Computed values

Formula; Space group; System; Theory; Result
NaCu3O2; Ibam; temperature: 600, bands: hse06, doping: 21; Boltzmann transport at a constant relaxation time (r²SCAN's bands fitted to HSE06's, with spin-orbit coupling); "S (p-type, 10²¹ cm⁻³, 600 K, constant τ) 189 uV/K; inertial (conductivity) effective mass at 10²¹ holes/cm³ and 600 K 2.76 m_0; Nv*K* (p = 10²¹ cm⁻³, T = 600 K) 2.0; peak thermoelectric power factor (PF) for holes at 600 K with a constant relaxation time of 10 fs 36.4 μW/(cm K²); (S²σ)_max for hole doping along the highest-PF axis (CRTA, τ = 10 fs, T = 600 K) 80.7 μW/(cm K²); ratio of the maximum p-type power factor along the best axis to the worst-axis power factor at the same carrier concentration and 600 K 10.6"
monoclinic Li₃Hf₅Co₃Ni₂Ge₅; C2; temperature: 600, bands: hse06, doping: 21; Boltzmann transport at a constant relaxation time (r²SCAN's bands fitted to HSE06's, with spin-orbit coupling); "S (p-type, 10²¹ cm⁻³, 600 K, constant τ) 200 uV/K; inertial (conductivity) effective mass at 10²¹ holes/cm³ and 600 K 2.15 m_0; Nv*K* (p = 10²¹ cm⁻³, T = 600 K) 3.3; peak thermoelectric power factor (PF) for holes at 600 K with a constant relaxation time of 10 fs 52.3 μW/(cm K²); (S²σ)_max for hole doping along the highest-PF axis (CRTA, τ = 10 fs, T = 600 K) 61.8 μW/(cm K²); ratio of the maximum p-type power factor along the best axis to the worst-axis power factor at the same carrier concentration and 600 K 1.3"
pyrite-type ruthenium ditelluride; -; temperature: 600, doping: 21; a constant relaxation time in r²SCAN with spin-orbit coupling; S (p-type, 10²¹ cm⁻³, 600 K, constant τ) 251 uV/K
trigonal CuScSe₂; P3m1; temperature: 600, bands: hse06, doping: 21; Boltzmann transport at a constant relaxation time (r²SCAN's bands fitted to HSE06's, with spin-orbit coupling); "S (p-type, 10²¹ cm⁻³, 600 K, constant τ) 74 uV/K; inertial (conductivity) effective mass at 10²¹ holes/cm³ and 600 K 0.70 m_0; Nv*K* (p = 10²¹ cm⁻³, T = 600 K) 2.5; peak thermoelectric power factor (PF) for holes at 600 K with a constant relaxation time of 10 fs 21.1 μW/(cm K²); (S²σ)_max for hole doping along the highest-PF axis (CRTA, τ = 10 fs, T = 600 K) 26.8 μW/(cm K²); ratio of the maximum p-type power factor along the best axis to the worst-axis power factor at the same carrier concentration and 600 K 1.5"
rhombohedral BaSrO₂; R-3m; temperature: 600, bands: hse06, doping: 21; Boltzmann transport at a constant relaxation time (r²SCAN's bands fitted to HSE06's, with spin-orbit coupling); "S (p-type, 10²¹ cm⁻³, 600 K, constant τ) 287 uV/K; inertial (conductivity) effective mass at 10²¹ holes/cm³ and 600 K 2.43 m_0; Nv*K* (p = 10²¹ cm⁻³, T = 600 K) 8.3; peak thermoelectric power factor (PF) for holes at 600 K with a constant relaxation time of 10 fs 95.9 μW/(cm K²); (S²σ)_max for hole doping along the highest-PF axis (CRTA, τ = 10 fs, T = 600 K) 98.3 μW/(cm K²); ratio of the maximum p-type power factor along the best axis to the worst-axis power factor at the same carrier concentration and 600 K 1.1"
delafossite CuScO2; R-3m; temperature: 600, bands: hse06, doping: 21; Boltzmann transport at a constant relaxation time (r²SCAN's bands fitted to HSE06's, with spin-orbit coupling); "S (p-type, 10²¹ cm⁻³, 600 K, constant τ) 249 uV/K; inertial (conductivity) effective mass at 10²¹ holes/cm³ and 600 K 2.36 m_0; Nv*K* (p = 10²¹ cm⁻³, T = 600 K) 5.4; peak thermoelectric power factor (PF) for holes at 600 K with a constant relaxation time of 10 fs 74.1 μW/(cm K²); (S²σ)_max for hole doping along the highest-PF axis (CRTA, τ = 10 fs, T = 600 K) 104.6 μW/(cm K²); ratio of the maximum p-type power factor along the best axis to the worst-axis power factor at the same carrier concentration and 600 K 7.9"
pyrite-type platinum diarsenide; -; temperature: 600, bands: hse06, doping: 21; Boltzmann transport at a constant relaxation time (r²SCAN's bands fitted to HSE06's, with spin-orbit coupling); "S (p-type, 10²¹ cm⁻³, 600 K, constant τ) 89 uV/K; inertial (conductivity) effective mass at 10²¹ holes/cm³ and 600 K 0.30 m_0; Nv*K* (p = 10²¹ cm⁻³, T = 600 K) 12.0; peak thermoelectric power factor (PF) for holes at 600 K with a constant relaxation time of 10 fs 76.5 μW/(cm K²); (S²σ)_max for hole doping along the highest-PF axis (CRTA, τ = 10 fs, T = 600 K) 76.5 μW/(cm K²); ratio of the maximum p-type power factor along the best axis to the worst-axis power factor at the same carrier concentration and 600 K 1.0"
rhombohedral Rh₃IrP₄Te₄; R3; temperature: 600, bands: hse06, doping: 21; Boltzmann transport at a constant relaxation time (r²SCAN's bands fitted to HSE06's, with spin-orbit coupling); "S (p-type, 10²¹ cm⁻³, 600 K, constant τ) 80 uV/K; inertial (conductivity) effective mass at 10²¹ holes/cm³ and 600 K 0.51 m_0; Nv*K* (p = 10²¹ cm⁻³, T = 600 K) 4.6; peak thermoelectric power factor (PF) for holes at 600 K with a constant relaxation time of 10 fs 46.9 μW/(cm K²); (S²σ)_max for hole doping along the highest-PF axis (CRTA, τ = 10 fs, T = 600 K) 47.7 μW/(cm K²); ratio of the maximum p-type power factor along the best axis to the worst-axis power factor at the same carrier concentration and 600 K 1.1"